In2Te2S, sheet by DFT (r2SCAN) => near-Fermi-level density of states (DOS, window half-width ≈ 0.2 eV) 0.309 states/eV per atom
TaWCo6 (P4/mmm) by LAK => near-Fermi-level density of states (DOS, window half-width ≈ 0.2 eV) 0.297 states/eV per atom, spin polarisation of the electronic states near the Fermi level -80.82 %, largest atomic spin magnetic moment 0.837 Bohr magnetons
WMoS4 (Cm), -2.4% biaxial strain in the (100) plane by PBE+D3(BJ) => hole effective mass (harmonic mean over directions) 0.799 m_0, strain energy 19.48 meV atom⁻¹, average of the two in-plane principal stresses (tension taken as positive) -7.635 GPa
Hf3MoN4 (Imm2), on the lattice of Hf3ZrN4 by DFT (r2SCAN) => mean NN distance 2.250 Å, mean Mo-site bond distance (CN = 6) 2.247 Å